| Formula | Symmetry | Functional | Remark | Result |
|---|---|---|---|---|
| Co2AgAl | P-6m2 | MACE-MPA-0 (machine-learned potential) | without LO-TO splitting | ω_max(Γ) 286 cm^-1 |
| HInO2 | #31 | r2SCAN+D4 | - | hole effective mass (harmonic mean over directions) 1.138 m_0 |